First-principles data

Q: What does HSE06 give for Cd₃LiRbO₄ (Cm)?
A: The E_form is -1.2 eV/atom.

Q: What does PET-MAD-S 1.6 (machine-learned potential) give for Al₂CuS₃Br (Cm)?
A: The E_form is -1.1 eV/atom.

Q: What does HSE06 give for Sc₂HgSe₂Te₂ (C2)?
A: The E_form is -1.1 eV/atom.

Task: estimate the HSE06 result for Li₂SrGeS₂Se₂ (C2).
Answer: E_form -1.3 eV/atom

Q: What does HSE06 give for SbCu (P63/mmc) (remark: doubtful: it includes the strain energy of another functional's geometry)?
A: The E_form is 0.0 eV/atom.

Q: What does r²SCAN give for Tl₆AsPO₈ (P3)?
A: The E_form is -1.4 eV/atom.

Task: estimate the SevenNet-0 (machine-learned potential) result for rock-salt SnSb (Fm3̄m).
Answer: E_form 0.0 eV/atom

Task: estimate the r²SCAN result for TaTlNa₂Se₄ (I4̄2m).
Answer: E_form -1.0 eV/atom

Q: What does HSE06 give for Mo₃HfSe₂Te₆ (P3m1) (remark: doubtful: it includes the strain energy of another functional's geometry)?
A: The E_form is -0.5 eV/atom.

Q: What does LDA give for Ba₃P₂O₂S₆ (P3̄m1)?
A: The E_form is -1.9 eV/atom.

Task: estimate the PBEsol result for ZnCuYMg (F4̄3m).
Answer: E_form -0.3 eV/atom

Task: estimate the PBEsol result for ZnPb₂SeTe₂ (I4̄m2).
Answer: E_form -0.2 eV/atom

Q: What does PET-OMat-S (machine-learned potential) give for NiNb₂Si₂ (P4/mbm)?
A: The E_form is -0.5 eV/atom.

Task: estimate the PET-OMAD-S (machine-learned potential) result for Au₃PS₄ (P4̄3m).
Answer: E_form 0.0 eV/atom

Task: estimate the optB88-vdW result for Hf₅S₂Se₆Te₂ (P3m1) (remark: doubtful: it includes the strain energy of another functional's geometry).
Answer: E_form -1.4 eV/atom

Q: What does r²SCAN+D3(BJ) give for TeP₂O₆F₂ (P3̄)?
A: The E_form is -2.1 eV/atom.

Task: estimate the vdW-DF3-opt2 result for Au₃Ge (Pm3̄m).
Answer: E_form 0.1 eV/atom

Task: estimate the PET-OMat-S (machine-learned potential) result for InRb₂CsBr₂Cl₂ (P2/m).
Answer: E_form -1.7 eV/atom

Task: estimate the PBEsol result for Ti3Mo2WB6 (C2).
Answer: E_form -0.9 eV/atom

Q: What does HSE06 give for Ti₅S₂Se₆Te₂ (P3m1) (remark: doubtful: it includes the strain energy of another functional's geometry)?
A: The E_form is -1.2 eV/atom.

Task: estimate the PBEsol result for AgYSSe (R3m).
Answer: E_form -1.2 eV/atom

Task: estimate the HSE06 result for Nb₃HfS₆ (R3̄).
Answer: E_form -1.3 eV/atom

Q: What does SCAN+rVV10 give for ordered Cd₀.₅Mg₀.₅O (P6₃/mmc)?
A: The E_form is -1.4 eV/atom.

Q: What does r²SCAN+D3(BJ) give for InTiSc₂O (P4/mmm) (remark: doubtful: it includes the strain energy of another functional's geometry)?
A: The E_form is -1.5 eV/atom.